First-principles data

formula & space group & case & functional & remark & result \\
\hline
gas-phase reaction Ti(NMe2)3(SH) → Ti(NMe2)3 + SH & - & - & a collision-limit estimate on PBE0-D3(BJ) & not checked against measurements & common logarithm of an upper bound on the high-pressure-limit rate constant in s⁻¹ at 200 °C -21.3; common logarithm of an upper bound on the high-pressure-limit rate constant in s⁻¹ at 300 °C -14.6; common logarithm of an upper bound on the high-pressure-limit rate constant in s⁻¹ at 400 °C -9.9 \\
lone yttrium adatom on suspended monolayer 1H-WS$_2$ with one W vacancy and its entire first S coordination shell of six atoms also vacant & - & - & rev-vdW-DF2 on r2SCAN+rVV10 geometries & not checked against measurements; the empty opening is metastable; leaving the opening costs more & E$_b$ for penetration through the sheet, from the landing site 0.38 eV \\
amorphous InGaZnO4 & - & Ga atom (bonded to 4 O at 1.79 to 1.94 Å), defect-free, quenched sample 5 & r2SCAN & such values missed their lab check; a learned potential made the glass & ⁷¹Ga quadrupolar coupling constant C_Q 24.9 MHz; quadrupolar asymmetry parameter η$_Q$ 0.84 \\
wet-etch step in which aqueous H$_3$O⁺ hydrolyzes the Si-C bond of a Si(CH$_2$SiH$_3$)F$_2$-CH$_2$SiH$_3$ cluster representing SiC or SiCO & - & 3 further explicit waters, etchant at 1 mol/L, direct path with no adduct & r2SCAN-D4/SMD//B3LYP-D4 & this method missed its lab check; probably too high, as the hydronium must stay beside the bond & ΔG‡ at 25 °C (maximum rise in G from the reactants or any prior minimum) 192.4 kJ/mol; log10 of the Eyring rate constant per bond (s⁻¹) at 25 °C and 1 M etchant -20.9 \\
Ru(0001), with a quarter layer of O in hcp hollows (2×2) & - & C atom (in C7H5O2Ru; bonded to H, 2 C and Ru; one of 5 alike) of reacted RuCpEt(CO)2 (split into C7H5O2Ru (on Ru) and C2H5 (on Ru)), coverage 0.99 per nm² & r2SCAN on r2SCAN+rVV10 geometries & other products may be lower & Bader atomic charge q(C) in the electronic ground state -0.14 e; net Bader charge of the core-ionized carbon atom, core-hole charge included -1.23 e; Bader electron gain ΔN of the adsorbate in response to core ionization (overestimates the transferred charge) 0.81; difference between the highest and lowest initial-state C 1s shifts of like atoms 0.08 eV \\
the gas-phase protolysis Ga(CH3)3 + CH3OH → Ga(CH3O)(CH3)2 + CH4 & - & - & ωB97M-V//ωB97X-D3(BJ) & this method missed its lab check on activation energies & activation enthalpy ΔH‡ at 298 K for the singlet pathway from isolated reactants 31.8 kJ/mol \\
cyclo[CH(SiI3)CHCHCHCH] adsorbed on Ni/Si-terminated NiSi(010) (axes b < a < c) & - & - & RPBE//rev-vdW-DF2 & the same calculation in rev-vdW-DF2 missed its lab check & E$_{ads}$ (negative if bound) -0.66 eV; energy of formation from HI(g), SiH$_4$(g), CH$_4$(g) and H$_2$(g) 4.21 eV \\
CuInP2S6-type monolayer of CuInP2Se6 in its polar form & - & the polar form is taken with its dipole pointing up, doped by two symmetric gates, carriers at 300 K, atoms held fixed & r2SCAN+rVV10 & not checked against measurements; rough if the carriers fill a light pocket & E$_F$ − E$_V$ at p = 10×10¹³ cm⁻² -100 meV; E$_F$ − E$_V$ at p = 3×10¹³ cm⁻² -39 meV; E$_F$ − E$_V$ at p = 1×10¹³ cm⁻² 0 meV; Fermi level (CBM set to zero) when doped with 1×10¹³ electrons per square centimetre 120 meV; Fermi level (CBM set to zero) when doped with 3×10¹³ electrons per square centimetre 318 meV \\
surface reaction Al(N(CH$_3$)$_2$)3(ads) + ScCl$_3$(ads) → Al(N(CH$_3$)$_2$)3Cl(ads) + ScCl$_2$(ads) on Al/Sc-terminated Al$_3$Sc(111) & - & - & harmonic transition-state theory on rev-vdW-DF2 & this method missed its lab check on barriers & log10 of the forward rate constant in s⁻¹ at 200 °C, per site at unit coverages -1.5; log10 of the forward rate constant in s⁻¹ at 300 °C, per site at unit coverages 0.9; log10 of the forward rate constant in s⁻¹ at 400 °C, per site at unit coverages 2.6; lg(k$_{rev}$/s⁻¹) at 300 °C, site-normalised, unit coverages 9.5 \\
amorphous HfO2 with 6.7 F per nm² & - & ligand transfer F* + HBr → Br* + HF, which hands Br to a top Hf atom (originally bonded to 5 F and 1 O), 1.19 nm² cell & r2SCAN+rVV10 & one patch of a glass that a learned potential made; the surface is metastable, as it has a lower form & Br-Hf distance in the product between the atoms that were meant to bond 3.41 Å \\
bare (0001)-oriented cobalt surface & - & C atom (in C7H10Pt; bonded to H and 2 C; one of 2 alike) of reacted Pt(MeCp)Me3 (split into C7H10Pt (on Co) and 2 × CH3 (on Co)), coverage 1.19 per nm² & r2SCAN on r2SCAN+rVV10 geometries & other products may be lower & Bader atomic charge q(C) in the electronic ground state -0.04 e; net Bader charge of the core-ionized carbon atom, core-hole charge included -1.23 e; Bader electron gain ΔN of the adsorbate in response to core ionization (overestimates the transferred charge) 0.86; difference between the highest and lowest initial-state C 1s shifts of like atoms 0.25 eV \\
SiCl$_3$CH$_3$ on the Si-terminated IrSi(011) surface (axes b < a < c) & - & - & rev-vdW-DF2 & - & zero-point energy change on adsorption (ΔZPE) 0.01 eV; net atoms-in-molecules (AIM) charge of the adsorbate -0.01 e; work function change upon adsorption at one adsorbate per 1.57 nm² -0.12 eV; largest harmonic frequency of the adsorbed species 3034 cm^-1 \\
the gas-phase reaction ZnCl2(PMe3) → ZnCl2 + PMe3 & - & - & a collision-limit estimate on PBE0-D3(BJ) & not checked against measurements & common logarithm of an upper bound on the high-pressure-limit rate constant in s⁻¹ at 200 °C 4.7; common logarithm of an upper bound on the high-pressure-limit rate constant in s⁻¹ at 300 °C 6.8; common logarithm of an upper bound on the high-pressure-limit rate constant in s⁻¹ at 400 °C 8.2 \\
GaN(10-10) surface terminated by one NH$_2$ per top-layer Ga and one H per top-layer N & - & reaction N-H* + N-GaMe2* → (N)2GaMe* + CH4 (later ligand exchange; following N-H* + GaMe3 → N-GaMe2* + CH4; the grafted Ga is bonded to one N and one NH2 of the surface), 0.99 nm² cell & r2SCAN+rVV10 & other bonds change too & ZPE contribution to the reaction energy, taken to the separated products -0.09 eV \\
Nb$_2$SnC MAX phase & #194 & - & PBEsol & not checked against measurements & a-axis Drude plasma energy squared 37.0 eV²; ħ²ω_p² (Drude, E ∥ c) 18.2 eV² \\
isolated neutral Al–Se atom pair & - & lowest electronic state found, spin-unrestricted & scalar-relativistic r2SCAN & - & number of excess majority-spin electrons at a distance of 0.5 Å 1; number of excess majority-spin electrons at a distance of 0.7 Å 1; number of excess majority-spin electrons at a distance of 0.8 Å 1; number of excess majority-spin electrons at a distance of 0.9 Å 1; number of excess majority-spin electrons at a distance of 1 Å 1; number of excess majority-spin electrons at a distance of 1.1 Å 1 \\
gaseous LaMe2(OH) & - & name: hydroxodimethyllanthanum & ωB97M-V without VV10//ωB97X-D3(BJ) & - & molecular dipole moment 4.54 D \\
face-centered cubic Ir & - & vacancy next to substitutional Ag (V$_\text{Ir}$–Ag$_\text{Ir}$), in the lowest form on its migration path & PBEsol & this method missed its lab check & relaxation volume ΔV$_{rel}$ -3.0 Å³ \\
4H-SiC (P63mc) doped with bismuth to 1.3×10²¹ cm⁻³ (2.78% of the carbon sites) & - & periodic array of neutral dopants, site beside 4 Si (hexagonal), at the undoped r2SCAN lattice, site symmetry 3m & r2SCAN & the same calculation in HSE06 missed its lab check; another form is close in energy, and other methods may prefer it & relative SOC correction to m$_{opt}$ for the undoped host with rigid bands at the same electron concentration n 0.0 % \\
La-doped HfO2/SiO2 on Si(001) & - & O atom (bonded to 4 Hf at 2.16 to 2.44 Å; 5.3 Å into the amorphous HfO2 from the SiO2/HfO2 interface nearest the channel's lower face) in a stack & HSE06 ΔSCF & atoms' shifts narrowly missed their lab check; one small model of the interface; includes this model's interface dipole & O 1s CLS (ref. mean BE inside a-SiO$_2$ on the upper channel surface) -1.75 eV \\
a-InGaZnO (In:Ga:Zn = 4:2:3) & - & O atom (bonded to 3 In; 3.22 Å from the defect) at interstitial H (charge -1; as H on metal; nearest metals In at 1.9 Å, In at 1.9 Å, Zn at 3.5 Å, Zn at 3.5 Å and In at 3.6 Å) & LAK on r2SCAN geometries & such values missed their lab check; a learned potential made the glass; usually not the lowest form at this charge; includes a lasting rearrangement of the glass & C_Q(¹⁷O) 4.87 MHz \\
wurtzite GaN with 16.7% Y on the cation sublattice & - & (0001) film at +2% biaxial strain, one quasi-random Ga40Y8N48 cell, single domain & r2SCAN+rVV10 & not checked against measurements & piezoelectric stress constant e33 1.73 C m⁻²; piezoelectric stress constant e31 -0.44 C m⁻²; piezoelectric stress constant e15 -0.23 C m⁻²; e31,f -1.13 C m⁻² \\
zinc- and silicon-codoped wurtzite GaN, with 12.5% and 12.5% of cation sites occupied, respectively & - & stress-free, one quasi-random Ga36Zn6Si6N48 cell, lowest unconstrained path found for polarization reversal in 48 formula units & LDA & not checked against measurements & polarisation switching barrier 104.7 meV per formula unit \\
zinc-blende Si$_{0.5}$Ge$_{0.5}$ & - & substitutional Pt on the Si site (Pt$_\text{Si}$), an ordered alloy, in its lowest form at each charge & r2SCAN & the spin is unsure; not checked against measurements & minimum eigenvalue of the elastic dipole tensor P(q = -1), electron chemical potential at the VBM (positive for a defect that expands the host) -5.9 eV; intermediate principal component of the defect elastic dipole in charge state -1, Fermi energy at the valence-band maximum, positive for a defect that expands the host -0.3 eV; largest principal value of the elastic dipole tensor in charge state -1 with the Fermi level at the VBM (positive for lattice expansion) 8.7 eV \\
clean Si(001)-(2×1) with a subsurface As atom under the reaction site & - & reaction AsH3(g) → AsH2* + H* (dissociative adsorption) at the two atoms of one dimer (bare Si and bare Si), 2.36 nm² cell & transition-state theory on rev-vdW-DF2//r2SCAN+rVV10 & r2SCAN+rVV10 missed its lab check on barriers & log10 k$_{ads}$→TS (k in s⁻¹) at 800 °C 10.1; log10 k$_{ads}$→TS (k in s⁻¹) at 1000 °C 10.5 \\
unpassivated silicon (100) in the p(2×2) tilted-dimer structure & - & C atom (in C9H17HfN2; bonded to H, 2 C and Hf; one of 5 alike) of the adsorbed product of the step HfCp(NMe2)3 → Hf(C5H5)(NMe2)2* + NMe2*, coverage 0.85 per nm² & PBEsol ΔSCF on r2SCAN+rVV10 geometries & not checked against measurements; the product may have lower forms & C 1s chemical shift ΔE$_b$ against C with H, 2 C and Hf neighbours in HfCp(NMe2)3 vapour 0.11 eV \\
SnO$_2$ (P42/mnm) doped on the Sn site at an atomic ratio Mo/(Mo+Sn) of 6.25% (1.7×10²¹ cm⁻³) & - & periodic array of neutral dopants, at the undoped r2SCAN lattice, no spin-orbit coupling & LAK on r2SCAN geometries & not checked against measurements & Mo-projected weight of the conduction-band edge 1.2 %; conduction-band-edge spin splitting ΔE$_c$ (minority − majority) 0.016 eV \\
ZrO2 & Pca21 & interstitial Mn & HSE06 & a lower state may be missing; less sure for a partly filled d or f shell; the host's gap may be too narrow; this method missed its lab check & (-1/-2) charge transition level above the VBM 5.08 eV; (-1/-2) charge transition level below the CBM 0.44 eV \\
LiPdH & #123 & r2SCAN structure & HSE06 + Boltzmann transport with a constant relaxation time & the same calculation in r2SCAN missed its lab check on Hall coefficients for a constant mean free path; a component's sign depends on the scattering that is assumed & weak-field ordinary Hall coefficient at 295 K with the magnetic field along the a axis -1.62 ×10⁻¹⁰ m³/C; normal Hall coefficient at 295 K in a weak magnetic field parallel to c (negative for n-type conduction) 3.35 ×10⁻¹⁰ m³/C; ordinary Hall coefficient R$_0$ in the weak-field limit at 295 K, averaged over directions (negative for electron-like carriers) 0.041 ×10⁻¹⁰ m³/C \\
polar orthorhombic (Pca21) ZrO2 with In on 6.25% of the cation sites and Ta on 6.25% of the cation sites & - & stress-free, one quasi-random Zr28In2Ta2O64 cell, uniform polarization reversal with the polar and spacer layers swapping roles & r2SCAN & not checked against measurements; another path to the same state is lower & polarisation switching barrier 59.1 meV per formula unit \\
gaseous Te(iPr)2 & - & name: diisopropyltellurium & r2SCAN-D4//ωB97X-D3(BJ) & not checked against measurements; the ion is at best metastable & adiabatic electron affinity (optimised anion fragmented but still loosely held together) 0.13 eV; vertical detachment energy of the anion (weakly bound fragments) 1.78 eV \\
an extra Mg atom in hydrogenated amorphous silicon carbonitride (SiCN:H) with 39% H & - & mean over cells' lowest sites & r2SCAN+rVV10 on r2SCAN geometries & not checked against measurements; the glass is a bond-switching model & (+2/0) charge transition level above the VBM 1.18 eV \\